Computed values

compound; space group; system; method; result
SnSiGe2; R3m; neutral Sn vacancy, 28-atom cell; DFT-PBE; mean density of states in a window of roughly ±0.4 eV centred on EF 0.251 states/eV per atom
β-Ge3N4(0001) surface; No. 176; 4.6 Å film; PW91; VBM depth below vacuum 5.98 eV